Calculated properties

VSi4C4Sn (space group Cm); DFT (PBEsol); V-site bond length averaged over the 4 nearest neighbours: 2.266 Å